{"compound": "Y3S2", "space_group": "R-3m", "method": "r2SCAN meta-GGA", "net spin moment [μB/atom]": 0.2}
{"compound": "Sr2La4Mg2RuO12", "space_group": "I4/mmm", "method": "r2SCAN meta-GGA", "net spin moment [μB/atom]": 0.1}
{"compound": "Ti₆IrIn", "space_group": "#200", "method": "r2SCAN meta-GGA", "net spin moment [μB/atom]": 0.0}
{"compound": "CoRh₂Ir", "space_group": "#8", "method": "r2SCAN meta-GGA", "net spin moment [μB/atom]": 0.0}
{"compound": "RbPuTe₄", "space_group": "#125", "method": "r²SCAN+rVV10", "net spin moment [μB/atom]": 0.0}
{"compound": "Fe2RuGaC", "space_group": "P4/mmm", "method": "r2SCAN meta-GGA", "net spin moment [μB/atom]": 0.0}
{"compound": "Na3EuI6", "space_group": "C2", "method": "r²SCAN+rVV10", "net spin moment [μB/atom]": 0.0}
{"compound": "RbMgUBr₆", "space_group": "#163", "method": "r²SCAN+U", "net spin moment [μB/atom]": 0.3}